Crystal & Symmetry & System & Theory & Result \\
\hline
MgPbSSe & P2/m & neutral Pb-on-S antisite, 32-atom cell & PBEsol+SOC & cell spin magnetic moment 0.090 μ_B; maximum local spin moment 0.015 μ_B \\
Ti₂Sn₃SSe₉ & P1, No. 1 & P substitutional on Se (PSe) (site 6 of 9), 1 out of 18 & HSE06+D3(BJ) & ΔE_sub 1.9 eV \\